Computed values

Experimentally, RuSrO3 (orthorhombic, Pnma) has a density of 6.484 g/cm³. We ran DFT-PBE on RuSrO<sub>3</sub> (I4/mcm) and found that its unit cell dimension a is 5.559 Å, its cell parameter along the c axis is 8.046 Å, its mass density is 6.322 g/cm3, its nearest-neighbor distance averaged over all atoms is 2.116 Å and its minimum nearest-neighbour distance for Ru is 2.000 Å.

We ran DFT-PBEsol on fcc In and found that its density of states within about 0.2 eV of the Fermi energy is 0.450 states/eV per atom, its average Fermi velocity is 14.69 10⁵ m/s, its single-crystal elastic constant C11 is 44.30 GPa, its single-crystal elastic constant C12 is 45.68 GPa and its single-crystal elastic constant C44 is 9.99 GPa.